Compound; Case; Method; Remark; Shift of the vacuum level from the unmodified surface, relative to the potential deep in the slab [eV]
GaN(10-10) with one OH on each top Ga and one H on each top N, after adsorption of 4.1 HCl per nm²; 0.99 nm² surface cell; r2SCAN+rVV10; a rebuilt layer, which a real surface needn't reach; 1.34